Computed values

Crystal & Symmetry & System & Functional & Remark & Surface energy σ [J m-2] \\
\hline
B6O7N5H11 & P21 & (010) surface & r²SCAN+rVV10 & may be polar & 0.33 \\
Os8Al4Ge3Si6 & C2/c & (001) surface & DFT-r2SCAN & may be polar & 2.03 \\
GaIn$_4$N$_5$ & #4 & (20$\bar{1}$) surface & r²SCAN+rVV10 & - & 1.78 \\
Al$_2$MgO$_{10}$Ti$_3$ & #38 & (302) surface & DFT-r2SCAN & - & 1.15 \\
F$_2$Mn$_2$OSe$_2$Sr$_2$ & #139 & (107) surface & DFT-r2SCAN & - & 0.74 \\
B$_2$Sc$_2$Se & #166 & (0001) surface & DFT-r2SCAN & - & 1.30 \\
O$_{16}$Ru$_7$Ti & #71 & (100) surface & DFT-r2SCAN & - & 1.11 \\
NaPrSe$_3$Sn & #156 & (0001) surface & r²SCAN+rVV10 & - & 0.37 \\
ZrRhIn & P-62m & (30-32) surface & DFT-r2SCAN & - & 1.55 \\
SSc$_2$Se & #187 & (10$\bar{1}$0) surface & DFT-r2SCAN & - & 0.88 \\
Ag$_3$CdIn$_4$ & #1 & (001) surface & r²SCAN+rVV10 & - & 0.64 \\
Y3Se4 & Cmmm & (201) surface & DFT-r2SCAN & - & 0.49 \\
Ag$_2$GeMgTe$_4$ & #82 & (103) surface & r²SCAN+rVV10 & - & 0.46 \\
CaInSn & #194 & (10$\bar{1}$4) surface & DFT-PBEsol & - & 0.60 \\
Y4Si3 & I-43d & (321) surface & DFT-r2SCAN & - & 1.33 \\
CrKO$_6$Te$_2$ & #146 & (0001) surface & r²SCAN+U & - & 0.12 \\
Al$_3$MnNi$_4$ & #229 & (110) surface & DFT-r2SCAN & - & 1.80 \\
NO$_2$F (nitryl fluoride) & #63 & (221) surface & r²SCAN+rVV10 & - & 0.11 \\
Ba$_2$CdRh & #11 & (20$\bar{1}$) surface & DFT-r2SCAN & - & 0.37 \\
Bi$_4$PdTe$_3$ & #160 & (11$\bar{2}$0) surface & r²SCAN+rVV10 & - & 0.49 \\
MgAgAs-type GePtTi & - & (111) surface & DFT-r2SCAN & - & 1.77 \\
LiScO2 & I41/amd & (001) surface & DFT-r2SCAN & - & 0.97 \\
Cu$_3$Fe$_3$Ni$_2$ & #123 & (104) surface & DFT-r2SCAN & - & 2.04 \\
CdSiP$_2$ (cadmium silicon diphosphide) & #122 & (102) surface & DFT-r2SCAN & - & 0.83 \\
CuLi$_2$O$_4$V & #31 & (230) surface & DFT-r2SCAN & - & 0.54 \\
AlNOZn & #33 & (210) surface & DFT-r2SCAN & - & 1.57 \\
Be$_3$Ge$_2$O$_7$ & #4 & (001) surface & DFT-r2SCAN & - & 0.53 \\
PtTl & #191 & (10$\bar{1}$3) surface & DFT-r2SCAN & - & 0.70 \\
N$_4$O$_3$Si$_3$Y$_2$ melilite & - & (102) surface & DFT-r2SCAN & - & 1.83 \\
CdCuGaHg$_2$Te$_5$ & #20 & (170) surface & r²SCAN+rVV10 & perhaps lowered by a distortion & 0.39 \\
BeSiN$_2$ (beryllium silicon nitride) & #115 & (113) surface & r²SCAN+rVV10 & - & 3.36 \\
CaO$_3$Pd & #63 & (011) surface & DFT-r2SCAN & - & 1.49 \\